Simulation summary

YAlGeO5 (Pbam) / DFT (r2SCAN) / vibrational free energy (50 K): 79 meV/atom / vibrational free energy (100 K): 78 meV/atom / vibrational free energy (200 K): 73 meV/atom / vibrational free energy (298 K): 61 meV/atom / vibrational free energy (600 K): -9 meV/atom / vibrational free energy (1000 K): -156 meV/atom